According to HSE06 hybrid DFT, carbon-vacancy-assisted migration of carbon-site oxygen in carbon (C) [Fd-3m, #227] (diamond-cubic, charge state -1, unpaired electrons: 3) (remark: The lowest form's or the saddle's largest moves, in the smaller cell and then in HSE06, add up to over 0.8 Å, so HSE06's value is less sure; If the spin changes on the way, to 1 unpaired electrons, the barrier in r2SCAN could be as low as 4.81 eV; If the spin changes on the way, to 1 unpaired electrons, the barrier in HSE06 could be as low as 5.16 eV) has a three-dimensional migration energy of 5.48 eV and a highest transition state energy for dopant hopping of 5.48 eV.